First-principles data

HSE06 hybrid DFT gives trigonal ytterbium cadmium antimonide (YbCd₂Sb₂) (space group P3̄m1) a ΔHf of -0.6 eV atom⁻¹.
HSE06 hybrid DFT predicts that trigonal thallium magnesium scandium chloride (TlMgScCl₆) (space group P312) has a ΔHf of -2.0 eV atom⁻¹.
r2SCAN meta-GGA gives tetragonal Hf-Ti-Zn-Cu compound HfTiZnCu (space group P4mm) a ΔHf of -0.1 eV atom⁻¹.
r2SCAN+D3(BJ) predicts that orthorhombic Li₄CuNBr₂ (space group Immm) (remark: doubtful: it includes the strain energy of another functional's geometry) has a ΔHf of -1.1 eV atom⁻¹.
r2SCAN meta-GGA gives monoclinic barium calcium niobium oxide (Ba₂CaNbO₆) (space group C2/m) a ΔHf of -3.0 eV atom⁻¹.
optB88-vdW predicts that monoclinic hafnium niobium titanium carbide (HfNbTi₂C₄) (space group P2/m) (remark: doubtful: it includes the strain energy of another functional's geometry) has a ΔHf of -1.0 eV atom⁻¹.
TM predicts that orthorhombic calcium gallium oxide (Ca₂Ga₂O₅) (space group Ima2) (remark: doubtful: the cell isn't fully relaxed) has a ΔHf of -2.5 eV atom⁻¹.
PET-MAD-S 1.6 (machine-learned potential) gives cubic cesium tantalum fluoride (CsTaF₆) (space group Fm3̄m) a ΔHf of -3.5 eV atom⁻¹.
SG4 predicts that rhombohedral Sr-Ir-Au compound Sr₂Ir₃Au (space group R3̄m) has a ΔHf of -0.2 eV atom⁻¹.
DFT (PBEsol) predicts that tetragonal mercury zinc telluride (HgZn₄Te₅) (space group I4̄) has a ΔHf of -0.3 eV atom⁻¹.
OFR2 predicts that rhombohedral B₇N₂P₄As (space group R3m) (remark: doubtful: it includes the strain energy of another functional's geometry) has a ΔHf of -0.2 eV atom⁻¹.
HSE06 hybrid DFT predicts that Hg3ZnSe3Te (space group R3m) has a ΔHf of -0.4 eV atom⁻¹.
DFT (PBEsol) gives rhombohedral Pd-Ni-Sn compound PdNiSn₄ (space group R3̄m) a ΔHf of -0.3 eV atom⁻¹.
r2SCAN meta-GGA gives rhombohedral Nb-W-Cu-Al compound NbWCuAl₃ (space group R3m) a ΔHf of -0.3 eV atom⁻¹.
BLYP predicts that Ba2ZnTeO6 (space group Fm-3m) (remark: doubtful: it includes the strain energy of another functional's geometry) has a ΔHf of -1.9 eV atom⁻¹.
r2SCAN meta-GGA predicts that monoclinic Ti₂MoGeSi₅ (space group C2) has a ΔHf of -0.5 eV atom⁻¹.